DFT results

MgMn3N in Pm-3m, No. 221 by r²SCAN (remark: the magnetic order is undecided) => magnetic moment 0.00 μB per atom
Ba5SrC12O12N12 in P-1 by r2SCAN+rVV10 => magnetic moment 0.00 μB per atom
Ti4Mo2TcCu in P4/mmm, No. 123 by GGA-PBE => magnetic moment 0.00 μB per atom
Fe3Si in Pm-3m by r²SCAN => magnetic moment 1.89 μB per atom [experiment: Fe3Si (DO3, Fm-3m): saturation moment per atom 1.2 μB (extrapolated to 0 K)]
osarsite (OsAsS) by GGA-PBEsol => magnetic moment 0.00 μB per atom
La2HgThO6 in P63/mmc, No. 194 by r²SCAN => magnetic moment 0.00 μB per atom
KCuS2 in C2/c, No. 15 by r²SCAN => magnetic moment 0.00 μB per atom
lithium hydroxide in P4/nmm, No. 129 by HSE => magnetic moment 0.00 μB per atom
MgCo2O4 in Fd-3m by r2SCAN+U => magnetic moment 0.00 μB per atom
MoIr in P4/mmm, No. 123 by r²SCAN => magnetic moment 0.00 μB per atom
CdZnSi2O6 in C2/c by r²SCAN => magnetic moment 0.00 μB per atom
CsLaO2 in P63/mmc by r²SCAN => magnetic moment 0.00 μB per atom